Calculated properties

tetragonal Cd2AsI (I-42d, no. 122) was studied in r2SCAN+rVV10, where its density equals 5.32 g/cm³, its energy above competing phases equals 21 meV/atom and its cohesive energy equals 2.14 eV/atom.